First-principles data

Crystal, System, Functional, Remark, Result
peroxide center from intrinsic hole trapping (q = +2) in amorphous indium-gallium-zinc oxide with a metal atom ratio of 1:2:1, "on atoms within a few Å of an O site at the top of the valence band, originally bonded to Ga at 1.92 Å, Zn at 1.92 Å, Zn at 1.95 Å, In at 2.41 Å, Fermi level at the conduction band minimum, against the perfect film", DFT (r2SCAN), "a learned potential made the glass; not checked against measurements, and a related check on crystals missed; one site in one model", E^f (q = +2) 2.32 eV
"TiN(111) covered by a complete O layer continuing the N sublattice, with H on one third of the O atoms", "H2 adsorbed, 0.93 nm² cell", optB88-vdW//r2SCAN+rVV10, not checked against measurements, "adsorption energy for molecular (undissociated) adsorption, negative if favourable -0.10 eV"